Compound & Symmetry & Theory & Remark & Result \\
\hline
FeCrF6 & Fm-3m & r2SCAN+U & - & largest atomic moment 4.10 μB; magnetisation 0.00 T; lead of parallel spins over the best other order -6 meV per magnetic atom \\
orthorhombic BaDy₂NiO₅ & Pnma & r2SCAN+U & 4f moments left out & largest atomic moment 1.61 μB; magnetisation 0.00 T; lead of parallel spins over the best other order -2 meV per magnetic atom \\
hexagonal BaNiSb & P6₃/mmc & r2SCAN+rVV10 & the magnetic order is undecided & largest atomic moment 0.20 μB; magnetisation 0.04 T; size of the spin polarisation at Fermi level 57 %; lead of parallel spins over the best other order 4 meV per magnetic atom \\
NiFeO(PO4) & C2/c & DFT (r2SCAN) & - & largest atomic moment 3.85 μB; magnetisation 0.00 T; lead of parallel spins over the best other order -96 meV per magnetic atom \\
hexagonal ZrMn₆Sn₄Ge₂ & P6/mmm & DFT (r2SCAN) & - & largest atomic moment 2.87 μB; magnetisation 0.00 T; size of the spin polarisation at Fermi level 0.0 %; lead of parallel spins over the best other order -11 meV per magnetic atom \\
CoMnO3(OH) & Pm & r2SCAN+rVV10 & - & largest atomic moment 2.42 μB; magnetisation 0.00 T; lead of parallel spins over the best other order -34 meV per magnetic atom \\
tetragonal MnTl₂SnPo₄ & I4̄2m & r2SCAN+rVV10 & - & largest atomic moment 4.44 μB; magnetisation 0.00 T; lead of parallel spins over the best other order -19 meV per magnetic atom \\
Li2V3O7 & R3 & r2SCAN+U & - & largest atomic moment 0.77 μB; magnetisation 0.29 T; lead of parallel spins over the best other order 3 meV per magnetic atom \\
tetragonal Ni₉Sn & P4/mmm & DFT (r2SCAN) & the magnetic order is undecided & largest atomic moment 0.87 μB; magnetisation 0.50 T; size of the spin polarisation at Fermi level 62 %; lead of parallel spins over the best other order 0.0 meV per magnetic atom \\
cubic Ti₃Ni & Pm3̄n & DFT (r2SCAN) & - & largest atomic moment 0.27 μB; magnetisation 0.00 T; size of the spin polarisation at Fermi level 0.0 %; lead of parallel spins over the best other order -2 meV per magnetic atom \\
tetragonal Mn₃Os & I4/mmm & DFT (PBE) & - & largest atomic moment 2.07 μB; magnetisation 0.00 T; size of the spin polarisation at Fermi level 0.0 % \\
orthorhombic Sc₃GaC & Cmcm & DFT (r2SCAN) & - & largest atomic moment 0.21 μB; magnetisation 0.13 T; size of the spin polarisation at Fermi level 28 % \\